Computed values

formula  case  functional  remark  result
non-crystalline In-Zn oxide of metal composition In:Zn = 1:1  O atom (bonded to 1 In and 3 Zn; 3.20 Å from the defect) at an O vacancy holding one H (charge +1; as H on metal; the missing O was bonded to 1 In and 2 Zn; nearest metals Zn at 1.8 Å, In at 2.1 Å, Zn at 2.4 Å, Zn at 3.4 Å and Zn at 3.5 Å)  LAK on r2SCAN geometries  such values missed their lab check; a learned potential made the glass; the structure isn't a minimum in HSE06  ¹⁷O quadrupolar coupling constant C_Q 2.39 MHz
zircon-type hafnium orthosilicate  F–H defect pair (F_O–H_i), charge +1, spin 1/2, about C1 symmetry, nucleus: O with 1 Si at 1.61 Å and 2 Hf at 2.15 to 2.25 Å, 2.06 Å from the atom with the most spin  r2SCAN on HSE06 geometries  this charge is never the stable one; in a test radical the isotropic part was over 25% off the all-electron value  isotropic part of the ¹⁷O hyperfine tensor -50.2 MHz; electron–nuclear dipolar coupling constant T for ¹⁷O (A∥ = A_iso + 2T) -15.5 MHz